DFT results

DFT-PBE run on Fe2Co2PtNi in #38, (001)-plane biaxial strain: +2% finished: electronic DOS in a window of about ±0.4 eV centered on the Fermi energy = 0.961 states/eV per atom, near-E_F spin polarization = -60.58 %, largest atomic spin magnetic moment = 2.791 μB, strain energy = 3.953 meV/atom, mean in-plane normal stress in the tension-positive convention = 2.753 GPa
r²SCAN+rVV10 run on CoAg3Cu2Sn6 in P-3m1, +1% uniaxial strain along [11-20] finished: electronic DOS in a window of about ±0.4 eV centered on the Fermi energy = 0.423 states/eV per atom
revPBE run on HfNbV2Se8 in #10 (remark: doubtful: the cells may differ in a second way, such as a distortion that only some of them made, so their differences needn't come from the stated change) finished: electronic DOS in a window of about ±0.4 eV centered on the Fermi energy = 0.490 states/eV per atom, near-E_F spin polarization = 53.92 %, largest atomic spin magnetic moment = 1.378 μB
DFT-PBE run on Hf2TaNbC4 in C2/m finished: electronic DOS in a window of about ±0.4 eV centered on the Fermi energy = 0.294 states/eV per atom
LAK run on Co3NiSi8 in #166 finished: electronic DOS in a window of about ±0.4 eV centered on the Fermi energy = 0.246 states/eV per atom
PW91 run on Cu2SSe in #156, (0001)-plane biaxial strain: -2.25% finished: electronic DOS in a window of about ±0.4 eV centered on the Fermi energy = 0.336 states/eV per atom, strain energy = 9.651 meV/atom, mean in-plane normal stress in the tension-positive convention = -3.493 GPa
DFT-PBE run on Ni2Pt2GeSi3 in #6, under 7.5 GPa pressure finished: electronic DOS in a window of about ±0.4 eV centered on the Fermi energy = 0.283 states/eV per atom
DFT-PBEsol run on NbZr3O8 in #115, (001)-plane biaxial strain: -1% (remark: doubtful) finished: electronic DOS in a window of about ±0.4 eV centered on the Fermi energy = 0.259 states/eV per atom, strain energy = 4.267 meV/atom
LDA (VWN) run on Ti3AlC2 in P63/mmc finished: electronic DOS in a window of about ±0.4 eV centered on the Fermi energy = 0.328 states/eV per atom
PBE+D3(BJ) run on ZrPt3Se5Te3 in #156, (0001)-plane biaxial strain: -1% finished: electronic DOS in a window of about ±0.4 eV centered on the Fermi energy = 0.337 states/eV per atom, strain energy = 2.183 meV/atom, mean in-plane normal stress in the tension-positive convention = -1.517 GPa
DFT-PBEsol run on L10 NiPt, treated as non-magnetic finished: electronic DOS in a window of about ±0.4 eV centered on the Fermi energy = 1.723 states/eV per atom, relative energy E_rel (FM-initialized state taken as zero) = 16.89 meV per Ni atom
RPBE run on ZrTiTa4Si12 in #3, keeping the ZrTiV4Si12 lattice finished: electronic DOS in a window of about ±0.4 eV centered on the Fermi energy = 0.234 states/eV per atom
DFT-r2SCAN run on W3Mo5N8 in #187, (0001)-plane biaxial strain: -1.5% finished: electronic DOS in a window of about ±0.4 eV centered on the Fermi energy = 0.358 states/eV per atom, strain energy = 11.59 meV/atom, mean in-plane normal stress in the tension-positive convention = -12.25 GPa
DFT-r2SCAN run on osmium diselenide in #205 (remark: doubtful) finished: electronic DOS in a window of about ±0.4 eV centered on the Fermi energy = 0.065 states/eV per atom
DFT-r2SCAN run on WV3SeTe7 in Pm, +0.5% biaxial strain in the (001) plane finished: electronic DOS in a window of about ±0.4 eV centered on the Fermi energy = 0.626 states/eV per atom
DFT (LDA) run on Hf3Ti4N7 in R-3m, at 16 GPa finished: electronic DOS in a window of about ±0.4 eV centered on the Fermi energy = 0.354 states/eV per atom